First-principles data

According to PBEsol (partly with r2SCAN force constants) + T-matrix and Boltzmann transport, Br on Si's site in diamond cubic Si in Fd-3m (charge +1, no free-carrier scattering, 1e20 defects/cm³) (remark: the same calculation in r2SCAN missed its lab check on dopants that give free carriers; rough, as its electronic state depends on the k-points) has a lattice thermal conductivity suppression (1 − κL/κL,0) at 300 K of 60 % and a Δ(1/κ) at 300 K of 11 m K/kW.